First-principles data

GFN1-xTB (tight binding) run on Pt5S2Se8 in P-3m1 finished: average DOS within approximately ±0.4 eV of the Fermi level = 0.318 states/eV per atom
LAK run on cubic lead in Fm-3m, #225 (remark: doubtful) finished: average DOS within approximately ±0.4 eV of the Fermi level = 0.524 states/eV per atom
DFT-LDA run on monoclinic RuIrCo3 in Cm, #8, Cu on the Ru site (Cu_Ru), x_Cu = 25% finished: average DOS within approximately ±0.4 eV of the Fermi level = 1.530 states/eV per atom, near-EF spin polarization = -5.45 %, net μ_spin per cell = 7.882 μB, maximum local spin moment = 1.085 μB
rVV10 run on cubic ScTaMo4 in F-43m, #216, Hf on the Sc site (Hf_Sc), site fraction 1/4 finished: average DOS within approximately ±0.4 eV of the Fermi level = 0.581 states/eV per atom
DFT-LDA run on fluorite-type niobium dihydride, C on the H site (C_H), site fraction 1/16 finished: average DOS within approximately ±0.4 eV of the Fermi level = 0.414 states/eV per atom
RPBE+D3 run on trigonal In2BAs3 in P3m1, #156, Sn on the B site (Sn_B), at a (0001) biaxial strain of +3% (ordered structure's axes), site fraction 1/4 (remark: doubtful: the cells may differ in a second way, such as a distortion that only some of them made, so their differences needn't come from the stated change) finished: average DOS within approximately ±0.4 eV of the Fermi level = 0.122 states/eV per atom
r2SCAN+rVV10 run on orthorhombic TaNb3As2P2 in Pmm2, #25, Si on the As site (Si_As) (next to 4 Nb and 2 Ta), x_Si = 25% (remark: doubtful) finished: average DOS within approximately ±0.4 eV of the Fermi level = 0.318 states/eV per atom
PW91 run on cubic Be4NiSi in F-43m, #216, neutral Ni vacancy (V_Ni), periodic cell with 24 atoms finished: average DOS within approximately ±0.4 eV of the Fermi level = 0.224 states/eV per atom
DFT (PBEsol) run on hP12-tungsten diboride, Ta on the W site (Ta_W), x_Ta = 6.25% finished: average DOS within approximately ±0.4 eV of the Fermi level = 0.273 states/eV per atom
DFT (PBE) run on tetragonal AgIr in P4/mmm, #123 finished: average DOS within approximately ±0.4 eV of the Fermi level = 1.333 states/eV per atom, near-EF spin polarization = -6.56 %
DFT (PBEsol) run on WGeSi in Amm2, Sn substituting for Ge (next to 1 Ge, 4 Si and 5 W), 12.5% Sn finished: average DOS within approximately ±0.4 eV of the Fermi level = 0.216 states/eV per atom
revPBE run on monoclinic Sn2Mo2Se7S in Pm, #6 finished: average DOS within approximately ±0.4 eV of the Fermi level = 0.365 states/eV per atom
DFT (PBE) run on orthorhombic Ni3Cu3Sn2 in Pmm2, #25, Pt on the Cu site (Pt_Cu) (site 2 of 2), site fraction 1/12 finished: average DOS within approximately ±0.4 eV of the Fermi level = 0.533 states/eV per atom
WC run on hexagonal tantalum disilicide, Ga on the Si site (Ga_Si), x_Ga = 16.7% finished: average DOS within approximately ±0.4 eV of the Fermi level = 0.250 states/eV per atom
optB88-vdW run on VWCrN3 in P3m1 finished: average DOS within approximately ±0.4 eV of the Fermi level = 0.694 states/eV per atom
r2SCAN+D3(BJ) run on tetragonal Ta2Se in P4/nmm, #129, Ti on the Ta site (Ti_Ta) (8-fold site), site fraction 1/16 finished: average DOS within approximately ±0.4 eV of the Fermi level = 0.476 states/eV per atom